Calculated properties

crystal  symmetry  system  functional  remark  result
monoclinic Mn4CdO8  C2/m  -  revPBE  doubtful  N(E) within ~0.4 eV of E_F 0.343 states/eV per atom; spin polarization P close to the Fermi level 37.99 %
hexagonal Cu2Cd  P63/mmc  +2% strain along [11-20], no Poisson relaxation  DFT-PBEsol  -  N(E) within ~0.4 eV of E_F 0.356 states/eV per atom; energy difference ΔE with respect to the unstrained lattice 2.740 meV atom⁻¹; uniaxial tensile stress (negative in compression) 3.224 GPa
monoclinic Au6In4SnBi  C2/m  biaxial ε_∥ = -2.4%, (010) plane  DFT-r2SCAN  -  N(E) within ~0.4 eV of E_F 0.386 states/eV per atom
monoclinic MgMnZnN3  Cc  biaxial ε_∥ = +1.2%, (100) plane  DFT-PBE  -  N(E) within ~0.4 eV of E_F 0.225 states/eV per atom; spin polarization P close to the Fermi level 22.55 %; highest spin moment of any atom 1.513 Bohr magnetons; energy difference ΔE with respect to the unstrained lattice 2.251 meV atom⁻¹; half-trace of the in-plane stress tensor (compression negative) 2.962 GPa